formula & space group & theory & result \\
\hline
MnRh5Al4 intermetallic & #123 & DFT-r2SCAN & absorptive part of the interband relative permittivity at 3 eV 12; absorptive part of the interband relative permittivity at 5 eV 6.3 \\
Hf4Ru3Zn intermetallic & #47 & DFT-r2SCAN & absorptive part of the interband relative permittivity at 3 eV 16; absorptive part of the interband relative permittivity at 5 eV 13 \\
Sn2Sr2As2P & #12 & r²SCAN+rVV10 & absorptive part of the interband relative permittivity at 0.5 eV 1.3; absorptive part of the interband relative permittivity at 0.75 eV 0.58; absorptive part of the interband relative permittivity at 1 eV 1.4; absorptive part of the interband relative permittivity at 1.25 eV 8.0; absorptive part of the interband relative permittivity at 1.5 eV 9.9; absorptive part of the interband relative permittivity at 2 eV 9.1 \\
barium silver gold silicide Ba2AgAu6Si & #166 & DFT-r2SCAN & absorptive part of the interband relative permittivity at 0.5 eV 43; absorptive part of the interband relative permittivity at 0.75 eV 33; absorptive part of the interband relative permittivity at 1 eV 30; absorptive part of the interband relative permittivity at 1.25 eV 24; absorptive part of the interband relative permittivity at 1.5 eV 17; absorptive part of the interband relative permittivity at 2 eV 12 \\
CaCoZnGa2 intermetallic & #123 & DFT-r2SCAN & absorptive part of the interband relative permittivity at 3 eV 18; absorptive part of the interband relative permittivity at 5 eV 6.8 \\
lanthanum iridium palladium arsenide La2Ir3PdAs4 & #115 & DFT-r2SCAN & absorptive part of the interband relative permittivity at 0.5 eV 72; absorptive part of the interband relative permittivity at 0.75 eV 36; absorptive part of the interband relative permittivity at 1 eV 22; absorptive part of the interband relative permittivity at 1.25 eV 19; absorptive part of the interband relative permittivity at 1.5 eV 18; absorptive part of the interband relative permittivity at 2 eV 11 \\
SrRh2GaSi & P4/nmm & DFT-r2SCAN & absorptive part of the interband relative permittivity at 0.5 eV 38; absorptive part of the interband relative permittivity at 0.75 eV 59; absorptive part of the interband relative permittivity at 1 eV 43; absorptive part of the interband relative permittivity at 1.25 eV 29; absorptive part of the interband relative permittivity at 1.5 eV 25; absorptive part of the interband relative permittivity at 2 eV 13 \\
DyPt3B & P4mm & DFT-r2SCAN & absorptive part of the interband relative permittivity at 0.5 eV 12; absorptive part of the interband relative permittivity at 0.75 eV 27; absorptive part of the interband relative permittivity at 1 eV 30; absorptive part of the interband relative permittivity at 1.25 eV 30; absorptive part of the interband relative permittivity at 1.5 eV 33; absorptive part of the interband relative permittivity at 2 eV 35 \\
titanium tantalum carbide Ti3Ta2C4 & #12 & DFT-r2SCAN & absorptive part of the interband relative permittivity at 0.5 eV 48; absorptive part of the interband relative permittivity at 0.75 eV 31; absorptive part of the interband relative permittivity at 1 eV 28; absorptive part of the interband relative permittivity at 1.25 eV 23; absorptive part of the interband relative permittivity at 1.5 eV 20; absorptive part of the interband relative permittivity at 2 eV 21 \\
calcium palladium aluminum silicide CaPdAlSi2 & #119 & DFT-r2SCAN & absorptive part of the interband relative permittivity at 3 eV 17; absorptive part of the interband relative permittivity at 5 eV 7.7 \\
V4Ru5Ir intermetallic & #12 & DFT-r2SCAN & absorptive part of the interband relative permittivity at 3 eV 37; absorptive part of the interband relative permittivity at 5 eV 10 \\
Ag2Ga13 intermetallic & #166 & DFT-r2SCAN & absorptive part of the interband relative permittivity at 3 eV 16; absorptive part of the interband relative permittivity at 5 eV 3.4 \\
calcium palladium copper germanide CaPdCuGe2 & #119 & DFT-r2SCAN & absorptive part of the interband relative permittivity at 3 eV 12; absorptive part of the interband relative permittivity at 5 eV 6.6 \\
RhPdAl2 & P4/mmm & DFT-r2SCAN & absorptive part of the interband relative permittivity at 3 eV 6.4; absorptive part of the interband relative permittivity at 5 eV 5.1 \\
Bi2Sb2Te3 & R-3m & r²SCAN+rVV10 & absorptive part of the interband relative permittivity at 3 eV 12; absorptive part of the interband relative permittivity at 5 eV 2.8 \\
CuAgAu intermetallic & #12 & DFT-r2SCAN & absorptive part of the interband relative permittivity at 3 eV 6.0; absorptive part of the interband relative permittivity at 5 eV 4.5 \\
SrAl3 intermetallic & #194 & DFT-r2SCAN & absorptive part of the interband relative permittivity at 0.5 eV 76; absorptive part of the interband relative permittivity at 0.75 eV 26; absorptive part of the interband relative permittivity at 1 eV 14; absorptive part of the interband relative permittivity at 1.25 eV 12; absorptive part of the interband relative permittivity at 1.5 eV 14; absorptive part of the interband relative permittivity at 2 eV 21 \\
palladium tin telluride Pd7SnTe2 & #139 & DFT-r2SCAN & absorptive part of the interband relative permittivity at 0.5 eV 95; absorptive part of the interband relative permittivity at 0.75 eV 52; absorptive part of the interband relative permittivity at 1 eV 36; absorptive part of the interband relative permittivity at 1.25 eV 28; absorptive part of the interband relative permittivity at 1.5 eV 19; absorptive part of the interband relative permittivity at 2 eV 11 \\
ScAgZn4 intermetallic & #216 & DFT-r2SCAN & absorptive part of the interband relative permittivity at 3 eV 18; absorptive part of the interband relative permittivity at 5 eV 6.9 \\
La4SbP3 & #47 & r²SCAN+rVV10 & absorptive part of the interband relative permittivity at 3 eV 9.0; absorptive part of the interband relative permittivity at 5 eV 7.3 \\
CuAu6Al intermetallic & #139 & DFT-r2SCAN & absorptive part of the interband relative permittivity at 0.5 eV 139; absorptive part of the interband relative permittivity at 0.75 eV 48; absorptive part of the interband relative permittivity at 1 eV 28; absorptive part of the interband relative permittivity at 1.25 eV 19; absorptive part of the interband relative permittivity at 1.5 eV 11; absorptive part of the interband relative permittivity at 2 eV 5.3 \\
La2RhPt3Sb4 & P-4m2 & DFT-r2SCAN & absorptive part of the interband relative permittivity at 3 eV 11; absorptive part of the interband relative permittivity at 5 eV 8.3 \\
Pd2Cu5Au2 intermetallic & #12 & DFT-r2SCAN & absorptive part of the interband relative permittivity at 3 eV 8.5; absorptive part of the interband relative permittivity at 5 eV 5.4 \\
Mg3RhGa & Cmcm & DFT-r2SCAN & absorptive part of the interband relative permittivity at 0.5 eV 40; absorptive part of the interband relative permittivity at 0.75 eV 34; absorptive part of the interband relative permittivity at 1 eV 33; absorptive part of the interband relative permittivity at 1.25 eV 34; absorptive part of the interband relative permittivity at 1.5 eV 29; absorptive part of the interband relative permittivity at 2 eV 20 \\